Simulation summary

PBEsol on HSE06 geometries predicts that a scandium-for-hafnium substitution next to a scandium-for-hafnium substitution (Sc_Hf–Sc_Hf) in HfO4Zr (Pc, #7) (polar orthorhombic phase, Hf and Zr in alternate (001) planes, charge -1, spin 1/2, about C1 symmetry, nucleus: Sc with 7 O at 2.06 to 2.30 Å, part of the defect, 2.25 Å from the atom with the most spin) (remark: not checked against measurements; this charge is never the stable one) has a scandium-45 quadrupole coupling constant (QCC) of 13.8 MHz.

r2SCAN on HSE06 geometries gives a magnesium vacancy next to a scandium-for-magnesium substitution (V_Mg–Sc_Mg) in rock-salt MgO (charge +1, spin 1, about C2v symmetry, nucleus: Sc with 6 O at 2.04 to 2.18 Å, part of the defect, 4.6 Å from the atom with the most spin) (remark: not checked against measurements; HSE06, which gave the structure, may spread the hole too far) a scandium-45 quadrupole coupling constant (QCC) of 7.83 MHz.

r2SCAN on HSE06 geometries gives the copper interstitial next to a scandium-for-hafnium substitution (Cu_i–Sc_Hf) in baddeleyite-type HfO2 (charge -1, spin 1/2, about C1 symmetry, nucleus: Sc with 7 O at 2.11 to 2.31 Å and 1 Cu at 2.58 Å, part of the defect, 2.58 Å from the atom with the most spin) (remark: not checked against measurements; this charge is never the stable one; the sign means little, as η is near 1) a scandium-45 quadrupole coupling constant (QCC) of 10.7 MHz.